* Ru3RhNiAl5 (P4mm): GGA-PBEsol (remark: without LO-TO splitting) highest optical phonon frequency at Γ 378 cm-1
* MnFe2 (No. 63): r²SCAN (remark: without LO-TO splitting) highest optical phonon frequency at Γ 321 cm-1